First-principles data

Compound  Symmetry  System  experiment  Theory  Result
Ge3Si7  Cm  -  Si0.70Ge0.30 (alloy, amorphous): optical gap 1.5 eV (film, hydrogenated amorphous alloy)  MS2  calculated largest E_g near the Fermi energy 0.726 eV; calculated HOMO-LUMO gap 0.726 eV
Ga₅P₂As₃(100)  Imm2, #44  d_slab = 7.9 Å  -  r²SCAN  ionization potential (IP) 5.36 eV
BiSb3S3Te3  Cm  -  -  LDA  conduction-band effective mass 0.20 m0
rh-In₂O₃(0001)  -  d_slab = 9.7 Å  In2O3 (Ia-3): ionisation energy 8.15 eV  r2SCAN+D4  ionization potential (IP) 6.78 eV
Ta2O5  Cmmm  (010) surface, 6.5 Å film  Ta2O5 (phase not stated): electron affinity 3.2 eV  revPBE  EA 3.46 eV
ScInAlGaO₆  R3, #146  -  -  vdW-DF-cx  conduction-band effective mass 0.32 m0
HfZr₃NbN₅  Imm2, #44  -  -  r²SCAN  volume per atom 11.7 A^3/atom
Mg3Cd3Se5S  P31m  -  -  MACE-MPA-0 (machine-learned potential)  formation energy from the elements -0.96 eV/atom